First-principles data

formula, case, method, remark, result
the gas-phase reaction SiMe(NMe2)3 → SiHMe(NMe2)2 + MeN=CH2, -, ωB97M-V//PBE0-D3(BJ), not checked against measurements, "ΔH^‡(298 K), single step 332.2 kJ mol⁻¹; ΔG‡ (298 K, 1 bar), one step 336 kJ mol⁻¹; ΔG‡ (500 K, 1 bar), one step 337 kJ mol⁻¹; ΔG‡ (700 K, 1 bar), one step 338 kJ mol⁻¹"
gas-phase reaction La(iPr)3 → LaH(iPr)2 + propene, -, PBE0-D3(BJ), not checked against measurements; the saddle lies below the separated products, "ΔH^‡(298 K), single step 70.3 kJ mol⁻¹; single-step entropy of the transition state relative to the reactants at 298 K and 1 bar -2 J/(mol K)"
gas-phase reaction TiEt4 + H2O → TiEt3(OH) + C2H6, -, PBE0-D3(BJ), not checked against measurements; the barrier from the reactants' complex may be much higher, "one-step activation enthalpy at 298 K relative to the separated reactants 3.6 kJ mol⁻¹; Eyring activation entropy of one step at 298 K and 1 bar, with separated reactants as reference -184 J/(mol K)"
gas-phase abstraction Ru(cymene)(tmm) + CH3 → Ru(cyclo[C(C(CH3)2)CHCHC(CH3)CHCH])(tmm) + CH4, "cymene: p-cymene, tmm: trimethylenemethane", PW6B95-D3(BJ)//ωB97X-D3(BJ), the same calculation in ωB97M-V missed its lab check on activation energies, activation enthalpy ΔH‡ at 298 K for the doublet pathway from isolated reactants 20.9 kJ mol⁻¹
the gas-phase reaction Mo(NEtMe)4 → Mo(NHMe)(NEtMe)3 + C2H4, -, ωB97M(2)//PBE0-D3(BJ), not checked against measurements, "ΔH^‡(298 K), single step 279.8 kJ mol⁻¹"
gas-phase reaction GaH2(OiPr) → GaH2(OH) + propene, -, CCSD(T)//PBE0-D3(BJ), not checked against measurements, "ΔH^‡(298 K), single step 261.0 kJ mol⁻¹"
gas-phase reaction cyclo[CH2CH2CH2CH2CH2CH2CHCH] → cyclo[CH2CH2CH2CH2CHCHCHCH] + H2, -, RPBE//PBE0-D3(BJ), the same calculation in ωB97M-V missed its lab check on main-group barriers, ΔH‡_298 (single step) 230.4 kJ mol⁻¹
gas-phase reaction Hf(CH3)2Cp2 + B(OH)(OSiH3)2 → Hf(OB(OSiH3)2)(CH3)2Cp + CpH, second reactant: a molecular model of boron's hydroxyl; surface modeled: silica, ωB97M-V//ωB97X-D3(BJ), "not checked against measurements; part of the path wasn't followed, so the barrier may be higher", activation enthalpy at 298 K relative to the separated reactants on the singlet surface 80.4 kJ mol⁻¹
gas-phase reaction FeCp2 + HF → FeCpF + CpH, -, r²SCAN-D4//PBE0-D3(BJ), not checked against measurements; the program warned about an electronic state; the products need a change of spin; the barrier from the reactants' complex may be much higher, one-step activation enthalpy at 298 K relative to the separated reactants 149.0 kJ mol⁻¹
gas-phase reaction Al(CH3CH(CH2)CH3)2(CH3O) → Al(CH3CH(CH2)CH3)(CH3O)(CH3) + CH3CHCH2, -, ωB97M(2)//PBE0-D3(BJ), the same calculation in ωB97M-V missed its lab check on main-group barriers, ΔH‡_298 (single step) 166.7 kJ mol⁻¹
gas-phase reaction SiPh(OMe)3 + NH3 → Si(NH2)(OMe)3 + C6H6, -, r²SCAN-D4//PBE0-D3(BJ), not checked against measurements; the barrier from the reactants' complex may be much higher, one-step activation enthalpy at 298 K relative to the separated reactants 167.8 kJ mol⁻¹
gas-phase reaction CH3CH(CH3)NCHCH3 → CH3CHCH2 + CH3CHNH, -, ωB97M-V//PBE0-D3(BJ), this method missed its lab check on main-group barriers, ΔH‡_298 (single step) 289.9 kJ mol⁻¹